According to PBEsol, KGeF2Cl [P21/m] has a bulk modulus of 11 GPa.